AgCdBi [C2/m], at the lattice parameters of AgZnBi by DFT-r2SCAN → density of states within about 0.2 eV of the Fermi level 0.269 states/eV per atom
PtAuGa [P63/mmc], at the lattice parameters of PtNiGa by rev-vdW-DF2 → density of states within about 0.2 eV of the Fermi level 0.310 states/eV per atom
NbMoRhAl5 [Pmm2] by vdW-DF → density of states within about 0.2 eV of the Fermi level 0.561 states/eV per atom
α-ThSi2-type LaGe2, uniaxial ε_[001] = +1.5%, ε_⊥ = 0 by DFT-HSE06 (remark: doubtful) → density of states within about 0.2 eV of the Fermi level 0.280 states/eV per atom
Au3Sn [Pmmn] by r2SCAN+SOC → density of states within about 0.2 eV of the Fermi level 0.243 states/eV per atom
RuSi [Pnma] by WC → density of states within about 0.2 eV of the Fermi level 0.679 states/eV per atom
AgCu5 [P-62m] by DFT-PBEsol → density of states within about 0.2 eV of the Fermi level 0.318 states/eV per atom, shear modulus (Hill average) 50.91 GPa, Young's modulus (Hill average) 137.7 GPa, elastic constant C11 225.7 GPa, elastic constant C12 134.4 GPa, elastic constant C13 103.1 GPa
Au2PdSn [R3m] by r2SCAN+D3(BJ)-ATM → density of states within about 0.2 eV of the Fermi level 0.387 states/eV per atom, mean Fermi velocity 8.623 10⁵ m/s
Sc3AgAl3Ge2 [P-62m] by LAK → density of states within about 0.2 eV of the Fermi level 0.494 states/eV per atom
Co3Si [Pm-3m] by LDA (VWN) → density of states within about 0.2 eV of the Fermi level 1.583 states/eV per atom, mean Fermi velocity 1.712 10⁵ m/s, spin polarisation near the Fermi level -35.26 %, largest spin moment on one atom 0.471 μB
Hf2Ti2CN2 [Imm2] by r2SCAN+SOC → density of states within about 0.2 eV of the Fermi level 0.523 states/eV per atom
Mg2AgAu4 [I4/mmm] by LDA (VWN) → density of states within about 0.2 eV of the Fermi level 0.336 states/eV per atom
TaMoInC [P-3m1] by SCAN → density of states within about 0.2 eV of the Fermi level 0.480 states/eV per atom
Ni5AuSn2 [Amm2] by MS-PBEl → density of states within about 0.2 eV of the Fermi level 0.586 states/eV per atom
SrAuGa2Sn [Imm2] by DFT (LDA) → density of states within about 0.2 eV of the Fermi level 0.279 states/eV per atom
ZrTa2Ge2Si4 [C222] by DFT (LDA) → density of states within about 0.2 eV of the Fermi level 0.220 states/eV per atom